Calculated properties

Nitrogen-site oxygen (site 3 of 3) in Al2Ga2N3P (Pm) (site fraction 1/12) was studied in PBE+D3(BJ) (remark: doubtful: it includes the strain energy of another functional's geometry), where its energy of substitution equals -1.29 eV.
Within DFT-PBEsol, nitrogen-site carbon (next to 3 Ga and 3 Sc) in Ga2Sc3N5 (C2/m) (site fraction 1/15) is found to have an energy of substitution of 3.60 eV.
Within DFT (LDA), gallium-site mercury in Al3GaSb4 (R3m) (site fraction 1/4) (remark: doubtful: it includes the strain energy of another functional's geometry) is found to have an energy of substitution of 0.88 eV.
Within SevenNet-l3i5 (machine-learned potential), molybdenum-site iron in MoWTe4 (P-6m2) (site fraction 1/4) (remark: doubtful: it includes the strain energy of another functional's geometry) is found to have an energy of substitution of 0.79 eV.
Oxygen-site fluorine in cadmium indate (I41/amd) (site fraction 1/16) was studied in PBEsol+D3 (remark: doubtful: it includes the strain energy of another functional's geometry), where its energy of substitution equals -0.56 eV.
Within MACE-MPA-0 (machine-learned potential), tungsten-site niobium in Mo2W (I4/mmm) (site fraction 1/9) is found to have an energy of substitution of -0.50 eV.
Within DFT-PBEsol, germanium-site titanium in rutile germanium dioxide (site fraction 1/8) is found to have an energy of substitution of -3.82 eV.
Mercury-site gallium (next to 3 S and 1 Se) in Zn3Hg2S2Se3 (Cm) (site fraction 1/6) was studied in DFT-PBEsol, where its energy of substitution equals -0.39 eV.
Ga substituting for Zn in ZnO (F-43m) (1 in 16) was studied in DFT-PBE (remark: doubtful), where its energy of substitution equals -0.48 eV.
Within DFT-PBE, zirconium-site lead in ZrHfN2 (R-3m) (site fraction 1/7) (remark: doubtful: it includes the strain energy of another functional's geometry) is found to have an energy of substitution of 6.71 eV.
Within PET-OMat-S (machine-learned potential), manganese-site gallium in manganese sulfide (I-4m2) (site fraction 1/16) (remark: doubtful) is found to have an energy of substitution of -0.22 eV.
Within DFT-PBE, nitrogen-site oxygen in In4NPAs2 (P1) (site fraction 1/4) is found to have an energy of substitution of -2.92 eV.
Within MACE-MPA-0 (machine-learned potential), silicon-site gallium in La2Si3O9 (P63/m) (site fraction 1/6) is found to have an energy of substitution of 4.40 eV.
Within MACE-MPA-0 (machine-learned potential), hafnium-site zirconium in Hf2CN (P-3m1) (site fraction 1/18) is found to have an energy of substitution of 0.18 eV.
Within PET-OMAD-S (machine-learned potential), antimony-site lead in pyrite-type gold diantimonide (site fraction 1/16) is found to have an energy of substitution of 0.09 eV.
Hg substituting for In in CuPt-ordered InAlP2 (R3m) (1 in 7) was studied in DFT-r2SCAN (remark: doubtful: it includes the strain energy of another functional's geometry), where its energy of substitution equals 1.87 eV.
Within MACE-MPA-0 (machine-learned potential), zinc-site indium in ZnHgS2 (P3m1) (site fraction 1/9) is found to have an energy of substitution of 0.44 eV.
Silicon-site gallium in cobalt orthosilicate (I41/amd) (site fraction 1/4) was studied in AM05 (remark: doubtful: it includes the strain energy of another functional's geometry), where its energy of substitution equals 2.60 eV.
Within optB88-vdW, thorium-site zirconium in Cr2ThSi2 (I4/mmm) (site fraction 1/5) (remark: doubtful: it includes the strain energy of another functional's geometry) is found to have an energy of substitution of 0.67 eV.
Within PET-MAD-S 1.6 (machine-learned potential), selenium-site chlorine in a sheet of Ti4S4TeSe3 (site fraction 1/9) is found to have an energy of substitution of -1.18 eV.
Ag substituting for Pb in PbSn (R-3m) (1 in 16) was studied in DFT-PBE (remark: doubtful: it includes the strain energy of another functional's geometry), where its energy of substitution equals -0.06 eV.
Within DFT-PBEsol, nitrogen-site carbon (next to 1 Cr and 5 Ti) in CrTi3N4 (P4/mmm) (site fraction 1/16) is found to have an energy of substitution of 1.78 eV.
Rhodium-site palladium in CuAl2-type RhZr2 (site fraction 1/8) was studied in PET-OMat-S (machine-learned potential), where its energy of substitution equals 0.28 eV.
Silicon-site magnesium (site 5 of 9) in GeSi3 (P3m1) (site fraction 1/27) was studied in DFT-r2SCAN, where its energy of substitution equals 2.16 eV.
Indium-site cadmium (site 1 of 3) in AlIn3O6 (R3) (site fraction 1/12) was studied in PET-OMat-S+D3(BJ) (machine-learned potential), where its energy of substitution equals 2.05 eV.
Cl substituting for Te in a sheet of HfSeTe (1 in 12) was studied in PET-OMat-S (machine-learned potential), where its energy of substitution equals -1.48 eV.
Nitrogen-site chlorine in W2MoN3 (R32) (site fraction 1/12) was studied in PET-MAD-S 1.6 (machine-learned potential), where its energy of substitution equals 4.12 eV.
Within DFT (LDA), Pb substituting for Ag in Ag2ClBr (R-3m) (1 in 14) is found to have an energy of substitution of 0.07 eV.
Strontium-site lanthanum in Al4Sr (I4/mmm) (site fraction 1/5) was studied in revPBE (remark: doubtful: it includes the strain energy of another functional's geometry), where its energy of substitution equals -0.35 eV.
Antimony-site magnesium (site 2 of 2) in GST124 (R3m) (site fraction 1/8) was studied in DFT (LDA) (remark: doubtful: it includes the strain energy of another functional's geometry), where its energy of substitution equals -1.61 eV.
Within DFT-PBEsol, aluminum-site germanium in AlGa3N4 (P3m1) (site fraction 1/4) is found to have an energy of substitution of 4.11 eV.
Within SevenNet-l3i5 (machine-learned potential), sulfur-site selenium in 2H-zinc sulfide (site fraction 1/18) is found to have an energy of substitution of 0.27 eV.